Computed values

2H-WSe2, +3.6% shear, axes [11-20] and [0001] by MACE-MPA-0+D3(BJ) (machine-learned potential) => energy relative to the unstrained cell 1.447 meV/atom, shear stress 0.600 GPa
TaMg3N3 (Cmcm), (100) biaxial strain, ε∥ = +2%, ε⊥ = 0 by DFT-r2SCAN => energy relative to the unstrained cell 6.199 meV/atom, mean in-plane stress, positive in tension 3.362 GPa
Zn2SSe (I-42d), (110) biaxial strain, ε∥ = +1%, ε⊥ = 0 by Stillinger-Weber (force field) => energy relative to the unstrained cell 2.567 meV/atom, mean in-plane stress, positive in tension 1.881 GPa
AgHg2BSe4 (I-4), +1.6% biaxial strain in the (001) plane, other dimensions held by optPBE-vdW => energy relative to the unstrained cell 3.991 meV/atom, mean in-plane stress, positive in tension 1.581 GPa
Nb2O5 (C2/m), +3% uniaxial strain along [001] by MS-B86bl (remark: doubtful: it relaxed to a cell whose proportions differ from the given one's by over 8%) => energy relative to the unstrained cell 0.305 meV/atom, uniaxial stress, positive in tension 0.409 GPa
Zn3CdBe2Te6 (P3m1), +1.5% shear, axes [1-100] and [11-20] by DFT-r2SCAN => energy relative to the unstrained cell 0.523 meV/atom, shear stress 0.404 GPa
Al3PSb2 (I-4m2), +1% biaxial strain in the (110) plane by DFT-PBEsol => energy relative to the unstrained cell 1.423 meV/atom, mean in-plane stress, positive in tension 0.890 GPa
AlGa2In2As5 (I-4m2), +0.8% biaxial strain parallel to (001) by PET-OMat-S (machine-learned potential) => energy relative to the unstrained cell 0.877 meV/atom, mean in-plane stress, positive in tension 0.670 GPa
4H-SiC, +3% shear, axes [0001] and [1-100] by PET-OMat-S (machine-learned potential) => energy relative to the unstrained cell 4.585 meV/atom, shear stress 4.690 GPa
AlB2N3 (Imm2), uniaxial strain ∥ [010]: -0.5% by PET-OMAD-S (machine-learned potential) => energy relative to the unstrained cell 0.299 meV/atom, uniaxial stress, positive in tension -2.712 GPa
2H-MoTe2 (P63/mmc), -0.5% uniaxial strain along [1-100] by r²SCAN+rVV10 => energy relative to the unstrained cell 0.245 meV/atom, uniaxial stress, positive in tension -0.607 GPa
Al2MgO4 (Cmcm), uniaxial strain ∥ [100]: +2.25% by DFT-r2SCAN => energy relative to the unstrained cell 6.282 meV/atom, uniaxial stress, positive in tension 10.27 GPa